crystal  space group  case  functional  local moment on the V atom (charge 0, in its PAW sphere) [μB]  local moment on the V atom (charge -2, in its PAW sphere) [μB]
Si2CN4  Aea2  vanadium (V, which isn't a vacancy) on C's site  r²SCAN  0.99  0.89